At the r2SCAN+rVV10 level, Tl<sub>3</sub>Be<sub>2</sub>Br<sub>11</sub> [P321] shows a density of 5.43 g/cc, an energy relative to the most stable decomposition products of 40 meV/atom and a cohesive energy (E<sub>coh</sub>) of 2.75 eV per atom. According to r2SCAN+U, K3CrO4 [C2] has a density of 2.58 g/cc. At the r²SCAN level, SrB<sub>2</sub>C<sub>2</sub> [P4/mbm] shows a density of 3.72 g/cc, an energy relative to the most stable decomposition products of 12 meV/atom and a density of states at the Fermi level of 0.076 per eV per atom. At the r²SCAN level, Mn<sub>2</sub>Co<sub>2</sub>Zn [P4<sub>1</sub>2<sub>1</sub>2] shows a density of 7.64 g/cc, a cohesive energy (E<sub>coh</sub>) of 3.55 eV per atom and a density of states at the Fermi level of 0.51 per eV per atom. At the r²SCAN level, U2OsSi [I4/mmm] (no spin) shows a density of 16.83 g/cc, a cohesive energy (E<sub>coh</sub>) of 6.17 eV per atom and a density of states at the Fermi level of 1.383 per eV per atom. According to r²SCAN, RbVNiAs<sub>2</sub> [P4/nmm] has a density of 5.04 g/cc, an energy relative to the most stable decomposition products of 52 meV/atom, a cohesive energy (E<sub>coh</sub>) of 3.67 eV per atom and a density of states at the Fermi level of 0.41 per eV per atom. At the r²SCAN level, normal spinel MgAl<sub>2</sub>O<sub>4</sub> shows a density of 3.59 g/cc and an energy relative to the most stable decomposition products of -42 meV/atom. In the lab, MgAl2O4 (Fd-3m) shows a density of 3.6 g/cm³ (spinel, 298 K). According to r²SCAN, CsLi<sub>2</sub>LaAs<sub>2</sub> [P-3m1] has a density of 4.39 g/cc, an energy relative to the most stable decomposition products of 5 meV/atom and a cohesive energy (E<sub>coh</sub>) of 3.33 eV per atom.